DFT results

Task: estimate the r²SCAN+rVV10 result for a top La atom (originally bonded to 9 F) carrying 1 tfac (the surface has 1 F fewer; tfac = trifluoroacetylacetonate) on LaF3(0001) (1.33 nm² cell).
Answer: Bader charge of the La atom 2.39 e, summed ligand Bader charge -0.78 e, outward displacement Δz of the lanthanum atom 0.08 Å, shortest La-surface bond distance, d_min 2.42 Å and remaining back-bond count of the La atom to the surface 8